Cd3HgZnSe5 (No. 1) by r²SCAN -> a-axis lattice constant 7.400 Å, lattice constant b 7.404 Å, lattice constant c 11.31 Å
Sc2InAl2N5 (R-3m), neutral N vacancy (next to 3 Al and 3 Sc), 40-atom cell by PBEsol -> mean radial displacement of the defect's first coordination shell (positive outward) 0.066 Å, maximum change in position of a host atom 0.081 Å
Al3BN4, 2D sheet by PBE -> mean distance to the closest neighbouring atom 1.624 Å, thickness between the outermost atoms 0.000 Å, a-axis lattice constant 5.956 Å, avg. distance from B to its 3 NNs 1.522 Å, avg. distance from Al to its 3 NNs 1.791 Å
ScB2N3 (No. 12) by PBE -> volume 9.1 Å³/atom
Ti2CN (No. 123), neutral Ti monovacancy (next to 4 C and 2 N), relative to the pure elements, supercell of 32 atoms by MACE-MPA-0 (machine-learned potential) -> defect formation energy 6.43 eV
NbMoAl10 (No. 148), Mn incorporated on the Mo sublattice, substituted fraction x = 1/4 by PBE -> a-axis lattice constant 4.985 Å, lattice constant c 26.46 Å, avg. dopant–NN distance (12 neighbors) 2.781 Å, atomic volume change ΔΩ/Ω0 -0.635 %
B2 TiFe, Pt incorporated on the Fe sublattice, substituted fraction x = 1/16 by r²SCAN (remark: doubtful: it includes the strain energy of another functional's geometry) -> substitution energy E_sub -0.95 eV
Mg2HfZrTi2O10 (Cm) by MACE-MPA-0+D3(BJ) (machine-learned potential) -> volume 12.5 Å³/atom
ordered Ge2.5Si1.5C(010) slab (No. 8), film thickness 3.7 Å by LDA (remark: doubtful: it includes the strain energy of another functional's geometry) -> E_surf 0.89 J/m²
MgV2O6 (No. 38) by PBE -> CBM effective mass 1.88 m_0
Hf2ZrTiTe8 (P2/m) by optB88-vdW -> mixing energy relative to Hf3TiTe8 and Zr3TiTe8 in the P2/m structure -0.461 meV atom⁻¹
zinc-blende BP(110) slab, film thickness 9.6 Å by LDA -> ionization potential 5.76 eV